## zircon-type ZrSiO₄, N-N pair (N_O–N_O), charge +1, spin 1/2, about C1 symmetry, nucleus: Zr with 6 O at 2.06 to 2.42 Å and 2 N at 2.16 to 2.25 Å, 2.16 Å from the atom with the most spin
r2SCAN on HSE06 geometries results
remark: a lower, rearranged state exists; the isotropic part is numerically unsure by about 3 MHz; the isotropic part lacks core polarization; in a test radical the isotropic part was over 25% off the all-electron value
isotropic component of the ⁹¹Zr hyperfine tensor: 7.98 MHz

## monoclinic ZrO₂ (P2₁/c), Os replacing Zr, charge 0, spin 1, about C1 symmetry, nucleus: Zr with 7 O at 2.04 to 2.31 Å, 3.41 Å from the atom with the most spin
DD-PBE0 on HSE06 geometries results
remark: hardly checked against measurements for such a metal; the isotropic part is numerically unsure by about 3 MHz; the isotropic part lacks core polarization
isotropic component of the ⁹¹Zr hyperfine tensor: -6.43 MHz

## HfZrO₄ (Pc), H-Sc pair (Hᵢ–Sc_Hf), polar orthorhombic phase, Hf and Zr in alternate (001) planes, charge +1, spin 1/2, about C1 symmetry, nucleus: Zr with 7 O at 2.02 to 2.28 Å, 2.28 Å from the atom with the most spin
HSE06 hybrid DFT results
remark: the isotropic part is numerically unsure by about 3 MHz; the isotropic part lacks core polarization
isotropic component of the ⁹¹Zr hyperfine tensor: 7.73 MHz

## hexagonal La2O3 (P-3m1), Zr on La's site next to interstitial O, charge 0, spin 1/2, about Cs symmetry, nucleus: Zr with 5 O at 2.01 to 2.13 Å, part of the defect, 3.33 Å from the atom with the most spin
PBEsol on HSE06 geometries results
remark: this charge is never the stable one; the isotropic part is numerically unsure by about 3 MHz; the isotropic part lacks core polarization
isotropic component of the ⁹¹Zr hyperfine tensor: 1.79 MHz